Calculated properties

SevenNet-l3i5 (machine-learned potential) predicts that TaW2MoP4 (#187) has a formation enthalpy of -0.70 eV per atom.
MACE-MPA-0 (machine-learned potential) gives GaAl3As3Sb (#156) a formation enthalpy of -0.35 eV per atom.
DFT-r2SCAN gives Co6HfZr2Si6 (#139) a formation enthalpy of -0.74 eV per atom.
DFT-r2SCAN gives Ga2Se5 (I4/m) a formation enthalpy of -0.46 eV per atom.
DFT-r2SCAN predicts that RuCo4Al2Si3 (#38) (remark: doubtful: it includes the strain energy of another functional's geometry) has a formation enthalpy of -0.55 eV per atom.
DFT-PBEsol gives Pd5PtSn8 (#10) a formation enthalpy of -0.49 eV per atom.
r2SCAN+rVV10 gives ZrV4IrGa2 (#139) (remark: doubtful: it includes the strain energy of another functional's geometry) a formation enthalpy of -0.19 eV per atom.
r2SCAN+rVV10 gives ZrGaSe (#129) (remark: doubtful: it includes the strain energy of another functional's geometry) a formation enthalpy of -1.11 eV per atom.
DFT-PBEsol predicts that HfZrS3 (#12) has a formation enthalpy of -1.70 eV per atom.
DFT-PBEsol gives CaMgLa4S6 (#10) a formation enthalpy of -2.05 eV per atom.
DFT-PBEsol gives Au3Ag2In2 (#2) (remark: doubtful: it relaxed to a cell whose proportions differ from the given one's by over 8%) a formation enthalpy of -0.12 eV per atom.
SG4 predicts that Cu2ZnIn2Se5 (#8) (remark: doubtful: it includes the strain energy of another functional's geometry) has a formation enthalpy of -0.41 eV per atom.
DFT-HSE06 gives Y3Ag2Al7 (#166) a formation enthalpy of -0.52 eV per atom.
mBEEF predicts that Y3Pd (Pnma) (remark: doubtful: it includes the strain energy of another functional's geometry) has a formation enthalpy of -0.53 eV per atom.
DFT (LDA) predicts that Fe3Ge (#225) (remark: doubtful: it includes the strain energy of another functional's geometry) has a formation enthalpy of -0.13 eV per atom.
PBEsol+D3(BJ) predicts that K5AuO2Te (#123) has a formation enthalpy of -1.12 eV per atom.